Calculations on SnHgCu2Se2Te2 (space group P1) (P1-ordered, unlike-pair fraction 67%) with DFT (r2SCAN) yield an energy relative to the ordered C2 structure of 3.695 meV per atom.
Calculations on Cs2KAgF6 (space group Fm-3m) with DFT (PBEsol) (remark: doubtful: the average over energy may be far from the value at the Fermi level itself, and can even change the other way) yield an electronic DOS in a window of about ±0.2 eV centered on the Fermi energy of 1.028 states/eV per atom.